First-principles data

| formula | system | functional | remark | result |
|---|---|---|---|---|
| a Si dangling bond (backed by two O and one Si) near the interface of SiO2 on Si(001) (model 2) | 0.9 Å into the amorphous SiO2 from interface 1, total charge 0, reaction: Si• + HCl → Si-Cl + H | HSE | one path at one site in one model; not checked against measurements | energy change from the isolated neutral dangling bond and gaseous HCl to the initial state 0.06 eV; formation energy of the final state from the neutral dangling bond and gas-phase HCl 0.29 eV; reaction energy ΔE_r with non-interacting reactants and non-interacting products 0.27 eV |
| a Si dangling bond (backed by three N) near the interface of Si3N4 on the polar faces of Al0.25Ga0.75N | 1.0 Å into the amorphous Si3N4 from interface 2, the N face, (000-1), of Al0.25Ga0.75N against Si3N4, total charge 0, reaction: among the atoms of Si• + HCl, a step that breaks N-Si and Si-H and forms N-H and Si-Cl | HISS | one path at one site in one model; the dangling bond's spin starts on another atom; not checked against measurements | energy change from the isolated neutral dangling bond and gaseous HCl to the initial state 0.10 eV; reaction energy ΔE_r with non-interacting reactants and non-interacting products 0.59 eV |
| Si DB (back bonds: 2 Ge, 1 Si) near the HfO₂/SiO₂/Si₀.₇₅Ge₀.₂₅(001) interface (Si₀.₇₅Ge₀.₂₅ pseudomorphic to Si) | 0.6 Å into the Si0.75Ge0.25 from interface 4, the lower (001) face of Si0.75Ge0.25 against SiO2, total charge 0, reaction: Si• + HCl → Si-Cl + H | RPBE | one path at one site in one model; the released atom ends up bonded, not free; not checked against measurements | energy change from the isolated neutral dangling bond and gaseous HCl to the initial state 1.98 eV; formation energy of the final state from the neutral dangling bond and gas-phase HCl 1.58 eV; reaction energy ΔE_r with non-interacting reactants and non-interacting products 2.09 eV |
| SiO₂/Si₀.₇₅Ge₀.₂₅(110) strained to Si | Si dangling bond (backed by three Si, a centre of the Pb family) near the interface, 0.9 Å into the Si0.75Ge0.25 from interface 1, total charge 0, reaction: Si• + HCl → Si-Cl + H | RPBE | one path at one site in one model; the released atom ends up bonded, not free; not checked against measurements | energy change from the isolated neutral dangling bond and gaseous HCl to the initial state 1.64 eV; energy of the transition state with respect to the neutral dangling bond plus free HCl 1.85 eV; reaction energy ΔE_r with non-interacting reactants and non-interacting products 1.33 eV |